Simulation summary

Te2Se(110) in C2, No. 5 by r2SCAN -> specific surface energy 0.1 J/m2
Heusler AlHfCu2(331) in Fm-3m, No. 225 by PBEsol -> specific surface energy 2.1 J/m2
Cu2CdSiS4 in P-42m, (001) surface by r2SCAN (remark: may be polar) -> specific surface energy 1.2 J/m2
PdRb6Ge4Cl24(11-2) in Cm, No. 8 by r2SCAN+rVV10 -> specific surface energy 0.1 J/m2
PrK2SbS4(201) in Cm, No. 8 by r2SCAN+rVV10 (remark: perhaps lowered by a distortion) -> specific surface energy 0.4 J/m2
Sn2In4ZnCdAs8(210) in C2, No. 5 by r2SCAN+rVV10 -> specific surface energy 0.7 J/m2
orthorhombic Ni2Si(210), non-spin-polarized by r2SCAN -> specific surface energy 1.9 J/m2
SnRb2Te4(011) in P2_1/c, No. 14 by r2SCAN+rVV10 -> specific surface energy 0.2 J/m2
Ga2MgGeN4(210) in Pmn2_1, No. 31 by r2SCAN -> specific surface energy 1.9 J/m2
Al4NiSrSi2(01-12) in R-3m, No. 166, non-spin-polarized by r2SCAN -> specific surface energy 1.2 J/m2
Cu3Na2Se3(011) in Cmcm, No. 63 by r2SCAN+rVV10 -> specific surface energy 0.4 J/m2
MgLa2C4(110) in P4/mbm, No. 127 by r2SCAN -> specific surface energy 1.1 J/m2
CsCo2As2 in I4/mmm, (001) surface, no spin by r2SCAN -> specific surface energy 0.3 J/m2
TiHf7O16(100) in P1, No. 1 by r2SCAN -> specific surface energy 1.4 J/m2
GaPt3Ti3GeSi(100) in Cm, No. 8 by r2SCAN -> specific surface energy 1.9 J/m2
PbCa6N2Se(211) in Fm-3m, No. 225 by r2SCAN -> specific surface energy 1.0 J/m2
TaWReBe in F-43m, (311) surface by r2SCAN (remark: perhaps lowered by a distortion) -> specific surface energy 2.1 J/m2
Th3N4 in I-43d, (100) surface by r2SCAN (remark: may be polar) -> specific surface energy 1.4 J/m2
SnGa4Sb3(116) in I-42m, No. 121 by r2SCAN -> specific surface energy 0.7 J/m2
Al15In4BAs20(001) in P1, No. 1 by r2SCAN+rVV10 -> specific surface energy 0.8 J/m2
Rb2WO6Te(211) in P2_13, No. 198 by r2SCAN (remark: perhaps lowered by a distortion) -> specific surface energy 0.4 J/m2
SnNaN(0001) in R3m, No. 160 by r2SCAN+rVV10 (remark: may be polar) -> specific surface energy 0.9 J/m2
Ga2Te3(010) in Cc, No. 9 by r2SCAN+rVV10 -> specific surface energy 0.4 J/m2
Ga3CoNa4O8(11-26) in R-3m, No. 166, non-spin-polarized by r2SCAN+rVV10 -> specific surface energy 1.6 J/m2
GaLiGeSi4As2(11-20) in R3m, No. 160 by r2SCAN+rVV10 -> specific surface energy 1.3 J/m2
Bi3Rh2CoHf3(001) in Imm2, No. 44, non-spin-polarized by r2SCAN (remark: may be polar) -> specific surface energy 1.6 J/m2
SrPd2Al2 in I4/mmm, (103) surface by r2SCAN -> specific surface energy 0.9 J/m2
K2LiVSi2 in P-4m2, (001) surface by r2SCAN -> specific surface energy 0.1 J/m2
Ag7Mg(311) in Fm-3m, No. 225 by r2SCAN -> specific surface energy 1.1 J/m2
GeSiH3(60-1) in C2/m, No. 12 by r2SCAN+rVV10 -> specific surface energy 0.1 J/m2
Sn3S4(210) in Pm-3m, No. 221 by r2SCAN+rVV10 (remark: perhaps lowered by a distortion) -> specific surface energy 0.2 J/m2
In6Cu3TlSiTe13(1-10) in P1, No. 1 by r2SCAN+rVV10 -> specific surface energy 0.4 J/m2